[r2SCAN+rVV10] a free-standing (001) film of 6 cation layers cut from polar orthorhombic (Pca21) Hf0.5Zr0.5O2, polar axis c, Hf and Zr in alternate planes, with 1 × (F⁻ added on the positive face and H⁺ added on the negative face) per 26 Å² cell (remark: not checked against measurements): change from the bulk in the spacing between cation layers 1 and 2 (counted from the polarization's positive face) = -5.5 %, change from the bulk in the spacing between cation layers 2 and 3 (counted from the polarization's positive face) = -0.8 %, change from the bulk in the spacing between cation layers 3 and 4 (counted from the polarization's positive face) = -0.7 %, change from the bulk in the spacing between cation layers 4 and 5 (counted from the polarization's positive face) = 0.4 %, change from the bulk in the spacing between cation layers 5 and 6 (counted from the polarization's positive face) = -1.3 %
[r2SCAN+rVV10] freestanding HfO2 membrane with (-111) faces and 8 cation layers, derived from the monoclinic P21/c polymorph, 4 H2O(ads) per side per cell, cell area 44 Å² (remark: not checked against measurements): change from the bulk in the spacing between cation layers 1 and 2 (counted from the surface, mean of both faces) = -0.2 %, change from the bulk in the spacing between cation layers 2 and 3 (counted from the surface, mean of both faces) = 0.1 %, change from the bulk in the spacing between cation layers 3 and 4 (counted from the surface, mean of both faces) = 0.1 %, change from the bulk in the spacing between cation layers 4 and 5 (counted from the surface, mean of both faces) = 0.0 %
[r2SCAN+rVV10] a free-standing (011) film of 10 cation layers cut from monoclinic (P21/c) ZrO2, bare (remark: this method missed its lab check): change from the bulk in the spacing between cation layers 1 and 2 (counted from the surface, mean of both faces) = -17.1 %, change from the bulk in the spacing between cation layers 2 and 3 (counted from the surface, mean of both faces) = 5.9 %, change from the bulk in the spacing between cation layers 3 and 4 (counted from the surface, mean of both faces) = -2.9 %, change from the bulk in the spacing between cation layers 4 and 5 (counted from the surface, mean of both faces) = 1.0 %, change from the bulk in the spacing between cation layers 5 and 6 (counted from the surface, mean of both faces) = -1.2 %